DFT results

HLE17 run on Ag2SiS3(100) slab (Cmc21, #36), t_film = 11.4 Å finished: electron affinity = 4.71 eV
SCAN run on Sn2Sc6O (P-3m1, #164) finished: density of states within about 0.4 eV of the Fermi level = 1.040 states/eV per atom
PBEsol run on Hf3ZrN4 (C2/c) finished: calculated band gap = 0.00 eV
r2SCAN run on Cu6Pt7NiCo2 (P1, #1) finished: volume = 13.2 Å³ per atom
r2SCAN run on Al4PAs2Sb (I-42m, #121), Sn_Al center, sublattice concentration 1/16 finished: lattice constant a = 5.796 Å, lattice constant c = 11.47 Å, mean distance from the doped site to its 4 nearest neighbours = 2.686 Å, change in volume per atom = 1.455 %
HSE06 run on Ga2AgAu5 (I4/mcm, #140), Cu_Ag center, sublattice concentration 1/4 finished: substitution energy = -0.09 eV
optB86b-vdW run on cooperite (platinous sulfide), Si_S center, sublattice concentration 1/16 (remark: doubtful: it includes the strain energy of another functional's geometry) finished: substitution energy = 1.78 eV
HSE06 run on Ru5MoW2Ta2 (P2/m, #10), Ni_Ru center (next to 2 Mo, 5 Ru, 2 Ta and 4 W), sublattice concentration 1/15 finished: density of states within about 0.4 eV of the Fermi level = 0.351 states/eV per atom
HSE06+D3 run on AgCoCl3 (Cmc21), sheet, 1 layer (remark: not the ground state) finished: largest spin moment on one atom = 2.661 μB
HSE06 run on Y2IrNi (P21/m) finished: calculated band gap = 0.00 eV
PET-OMat-S (machine-learned potential) run on Al2MgSe4 (I-42m, #121), Cl_Se center, sublattice concentration 1/20 finished: substitution energy = -0.05 eV
OFR2 run on ScTe (scandium monotelluride) (Cmcm, #63) finished: calculated band gap = 0.00 eV
PBEsol run on MoN (molybdenum mononitride) (P3m1, #156), W_Mo center, sublattice concentration 1/18 finished: substitution energy = 0.35 eV
PET-OMAD-S (machine-learned potential) run on VWPd4 (P4/mmm) finished: elastic constant C44 = 103.2 GPa, Poisson's ratio (Hill average) = 0.318, longitudinal speed of sound in a polycrystal = 5.064 km/s, transverse speed of sound in a polycrystal = 2.618 km/s, elastic Debye temperature = 358.8 K
evGW@r2SCAN run on kawazulite (Bi2Te2Se) finished: calculated widest gap near the Fermi level = 0.618 eV, calculated gap between filled and empty levels = 0.618 eV [measured: band gap 0.29 eV (maximum of Bi2Te3-Bi2Se3 alloy series, near this composition)]
HSE06 run on NiCo2W (I4/mmm, #139) finished: bulk modulus = 302 GPa
HSE06 run on Na2KCsTe2 (P21/m, #11) finished: lattice constant a = 9.926 Å, lattice constant b = 5.192 Å, lattice constant c = 9.949 Å, density = 3.437 g/cm³, mean distance to the nearest neighbour = 3.330 Å, β of the conventional cell = 116.9 °
PET-OMat-S (machine-learned potential) run on Ni2Si3 (P63/mmc), neutral Ni vacancy, 40-atom cell, Si-rich finished: formation energy = 1.10 eV
r2SCAN run on L12 Cu3Pd, Ru_Cu center, sublattice concentration 1/24 (remark: doubtful) finished: density of states within about 0.4 eV of the Fermi level = 0.385 states/eV per atom, net spin moment of the cell = 2.66 μB, largest spin moment on one atom = 1.773 μB
r2SCAN+rVV10 run on MnSrTeO6(11-20) slab (P312, #149), t_film = 7.6 Å finished: net magnetic moment = 0.33 μB per atom
HSE06 run on Nb6MnRh (Pm-3) finished: density of states within about 0.4 eV of the Fermi level = 0.599 states/eV per atom
PBEsol run on Mo2Zn, (10-10) film, about 12 Å thick ({211} on the underlying cubic axes) finished: calculated band gap = 0.00 eV
MS-B86bl run on TaZrSr2O6 (P-1, #2), V_O[0] center (site 1 of 3), 30-atom supercell, elemental reference states (remark: doubtful: it includes the strain energy of another functional's geometry) finished: formation energy = 6.21 eV
PBEsol run on SnCu3Pt4(100) slab (I4/mmm, #139), t_film = 10.0 Å finished: work function = 4.98 eV
PBEsol run on HfZrBiSb, (11-20) film, about 10 Å thick, with As for the outermost Bi finished: work function = 4.01 eV
optPBE-vdW run on Fe3Ti2Sc (P4/mmm, #123) (remark: doubtful: it includes the strain energy of another functional's geometry) finished: formation energy = -0.36 eV per atom
PBEsol run on monoclinic wolframite scandium orthoniobate, Li_Sc center, sublattice concentration 1/8 finished: net spin moment of the cell = 1.999 μB, largest spin moment on one atom = 0.135 μB
PBEsol run on HgAgCuSiS4 (Pc, #7) finished: volume = 20.2 Å³ per atom
PBEsol run on V2Co2RhPt (Pm) (remark: doubtful: it relaxed to a cell whose proportions differ from the given one's by over 8%) finished: volume = 12.3 Å³ per atom
HSE06 run on SnGa4AlLa3O14 (P3, #143) finished: calculated band gap = 5.37 eV
HSE06 run on Ti5Pd3 (P4/mmm), (110) surface, 6.1 Å film finished: work function = 3.94 eV
evGW0@r2SCAN run on HRhS2 (Pmn21, #31) finished: calculated smallest direct gap = 1.372 eV